Computed values

alpha-Al2O3 [R-3c, no. 167], Pt replacing Al, charge 0, spin 1/2, about C1 symmetry, nucleus: O with 3 Al at 1.86 to 2.04 Å and 1 Pt at 2.03 Å, 2.03 Å from the atom with the most spin by PBEsol on HSE06 geometries → ¹⁷O isotropic hyperfine coupling constant -16.8 MHz, ¹⁷O dipolar hyperfine coupling T (A∥ = a_iso + 2T) -4.06 MHz, nuclear quadrupole coupling constant of ¹⁷O -4.34 MHz, Voronoi atomic spin population ρ 0.021 electrons
m-HfO2, S replacing O complexed with Nb replacing Hf, charge 0, spin 1/2, on the O site with 3 Hf at a mean 2.08 Å, about C1 symmetry, nucleus: O with 1 Nb at 2.11 Å and 3 Hf at 2.15 to 2.24 Å, 2.11 Å from the atom with the most spin, the lower in isotropic coupling's size of 2 such by PBEsol on HSE06 geometries → ¹⁷O isotropic hyperfine coupling constant 0.19 MHz, ¹⁷O dipolar hyperfine coupling T (A∥ = a_iso + 2T) -3.01 MHz, nuclear quadrupole coupling constant of ¹⁷O 1.02 MHz, Voronoi atomic spin population ρ 0.025 electrons
InGaZnO4 [P2/m, no. 10], vanadium replacing Ga, Ga and Zn ordered in rows, charge 0, spin 1, about Cs symmetry, nucleus: O with 1 Ga at 1.88 Å, 1 V at 1.93 Å and 1 Zn at 2.00 Å, 1.93 Å from the atom with the most spin, mean of 2 alike by HSE06 → ¹⁷O isotropic hyperfine coupling constant 3.12 MHz, ¹⁷O dipolar hyperfine coupling T (A∥ = a_iso + 2T) -2.28 MHz, nuclear quadrupole coupling constant of ¹⁷O 4.60 MHz, asymmetry of the EFG tensor 0.58, Voronoi atomic spin population ρ 0.025 electrons, N_s↑ − N_s↓ in the atom's PAW sphere -0.001 electrons
MgO [Fm-3m, no. 225], O monovacancy complexed with Ti replacing Mg, charge +1, spin 1/2, about C2v symmetry, nucleus: O with 6 Mg at 2.07 to 2.11 Å, 4.67 Å from the atom with the most spin, mean of 2 alike by DD-PBE0 on HSE06 geometries → ¹⁷O isotropic hyperfine coupling constant 2.47 MHz, ¹⁷O dipolar hyperfine coupling T (A∥ = a_iso + 2T) 0.22 MHz, nuclear quadrupole coupling constant of ¹⁷O -0.27 MHz, Voronoi atomic spin population ρ -0.002 electrons
tetragonal SrTiO3, Pt replacing Ti, charge +1, spin 1/2, about C1 symmetry, nucleus: O with 2 Ti at 1.88 to 2.04 Å and 2 Sr at 2.66 to 2.68 Å, 4.24 Å from the atom with the most spin by HSE06 (remark: some of the distortion may be the host's own) → ¹⁷O isotropic hyperfine coupling constant -2.08 MHz, ¹⁷O dipolar hyperfine coupling T (A∥ = a_iso + 2T) -2.97 MHz, nuclear quadrupole coupling constant of ¹⁷O -1.11 MHz, asymmetry of the EFG tensor 0.21, Voronoi atomic spin population ρ 0.017 electrons, PAW-sphere p spin population of the atom 0.015 electrons
m-ZrO2, H interstitial complexed with Si replacing Zr, charge 0, spin 1/2, about C1 symmetry, nucleus: O with 1 Si at 1.64 Å and 2 Zr at 2.16 to 2.17 Å, 1.64 Å from the atom with the most spin by DD-PBE0 on HSE06 geometries (remark: this charge is never the stable one) → ¹⁷O isotropic hyperfine coupling constant -13.7 MHz, ¹⁷O dipolar hyperfine coupling T (A∥ = a_iso + 2T) -6.26 MHz, nuclear quadrupole coupling constant of ¹⁷O 2.42 MHz, Voronoi atomic spin population ρ 0.034 electrons
β-Ga2O3 [C2/m], Fe on Ga's site next to Ge on Ga's site, charge 0, spin 2, on the Ga site with 4 O at a mean 1.84 Å and the Ga site with 6 O at a mean 2.00 Å, about C1 symmetry, nucleus: O with 2 Ga at 1.79 to 1.90 Å and 1 Fe at 2.06 Å, 2.06 Å from the atom with the most spin by PBEsol on HSE06 geometries → ¹⁷O isotropic hyperfine coupling constant -12.1 MHz, ¹⁷O dipolar hyperfine coupling T (A∥ = a_iso + 2T) -2.06 MHz, nuclear quadrupole coupling constant of ¹⁷O -4.21 MHz, Voronoi atomic spin population ρ 0.078 electrons
ordered Hf0.5Zr0.5O2 [Pc, no. 7], La replacing Zr complexed with La replacing Hf, polar orthorhombic phase, Hf and Zr in alternate (001) planes, charge -1, spin 1/2, about C1 symmetry, nucleus: O with 1 Hf at 1.99 Å, 1 Zr at 2.15 Å, 1 O at 2.26 Å and 1 La at 2.57 Å, 2.26 Å from the atom with the most spin by r2SCAN on HSE06 geometries (remark: this charge is never the stable one; the defect's images may have set the spin's place; in a test radical the isotropic part was over 25% off the all-electron value) → ¹⁷O isotropic hyperfine coupling constant -63.7 MHz, ¹⁷O dipolar hyperfine coupling T (A∥ = a_iso + 2T) -62.8 MHz
rutile GeO2 [P42/mnm, no. 136], Pt replacing Ge, charge +1, spin 1/2, about D2h symmetry, nucleus: O with 1 Pt at 1.91 Å and 2 Ge at 1.92 Å, 1.91 Å from the atom with the most spin, mean of 2 alike by PBEsol on HSE06 geometries → ¹⁷O isotropic hyperfine coupling constant -5.16 MHz, ¹⁷O dipolar hyperfine coupling T (A∥ = a_iso + 2T) -18.3 MHz, Voronoi atomic spin population ρ 0.115 electrons
low quartz (SiO2), Pb replacing Si, charge -1, spin 1/2, about C1 symmetry, nucleus: O with 2 Si at 1.62 Å, 3.28 Å from the atom with the most spin by HSE06 → ¹⁷O isotropic hyperfine coupling constant -9.02 MHz, ¹⁷O dipolar hyperfine coupling T (A∥ = a_iso + 2T) -1.02 MHz, nuclear quadrupole coupling constant of ¹⁷O -5.47 MHz, asymmetry of the EFG tensor 0.26, Voronoi atomic spin population ρ 0.015 electrons, N_s↑ − N_s↓ in the atom's PAW sphere 0.001 electrons
HfSiO4 [I41/amd, no. 141], La replacing Hf complexed with Al replacing Si, charge -1, spin 1/2, about C1 symmetry, nucleus: O with 1 Si at 1.64 Å and 2 Hf at 2.14 to 2.28 Å, 2.37 Å from the atom with the most spin by PBEsol on HSE06 geometries → ¹⁷O isotropic hyperfine coupling constant -23.3 MHz, ¹⁷O dipolar hyperfine coupling T (A∥ = a_iso + 2T) -29.0 MHz, nuclear quadrupole coupling constant of ¹⁷O 2.36 MHz, Voronoi atomic spin population ρ 0.180 electrons
cubic Y2O3 [Ia-3], Ni on Y's site, charge 0, spin 1/2, on the Y site with 6 O at a mean 2.28 Å, about Ci symmetry, nucleus: O with 1 Ni at 2.00 Å and 3 Y at 2.34 to 2.35 Å, 2.0 Å from the atom with the most spin, mean of 2 alike by r2SCAN on HSE06 geometries (remark: in a test radical the isotropic part was over 25% off the all-electron value) → ¹⁷O isotropic hyperfine coupling constant -3.02 MHz, ¹⁷O dipolar hyperfine coupling T (A∥ = a_iso + 2T) 5.68 MHz
ZrSiO4 [I41/amd], vacancy of O next to a vacancy of O, charge +1, spin 1/2, about C2v symmetry, nucleus: O with 1 Si at 1.63 Å and 2 Zr at 2.16 to 2.24 Å, 3.52 Å from the atom with the most spin, mean of 4 alike by DD-PBE0 on HSE06 geometries → ¹⁷O isotropic hyperfine coupling constant -2.95 MHz, ¹⁷O dipolar hyperfine coupling T (A∥ = a_iso + 2T) -1.50 MHz, nuclear quadrupole coupling constant of ¹⁷O -2.49 MHz, Voronoi atomic spin population ρ 0.018 electrons
wurtzite ZnO [P63mc], Ag on Zn's site next to Sn on Zn's site, charge +2, spin 1/2, about C1 symmetry, nucleus: O with 2 Zn at 1.95 to 1.99 Å, 1 Ag at 2.08 Å and 1 Sn at 2.15 Å, 2.08 Å from the atom with the most spin by HSE06 → ¹⁷O isotropic hyperfine coupling constant -14.6 MHz, ¹⁷O dipolar hyperfine coupling T (A∥ = a_iso + 2T) -14.4 MHz, nuclear quadrupole coupling constant of ¹⁷O -0.72 MHz, asymmetry of the EFG tensor 0.88, Voronoi atomic spin population ρ 0.083 electrons, N_s↑ − N_s↓ in the atom's PAW sphere 0.002 electrons
hexagonal La2O3 [P-3m1, no. 164], Zn replacing La, charge +1, spin 1, about Cs symmetry, nucleus: O with 5 La at 2.70 to 2.78 Å and 4 O at 2.95 to 3.11 Å, with the most spin, mean of 2 alike by DD-PBE0 on HSE06 geometries (remark: a lower, rearranged state exists) → ¹⁷O isotropic hyperfine coupling constant -19.1 MHz, ¹⁷O dipolar hyperfine coupling T (A∥ = a_iso + 2T) -62.2 MHz, nuclear quadrupole coupling constant of ¹⁷O -15.7 MHz, Voronoi atomic spin population ρ 0.877 electrons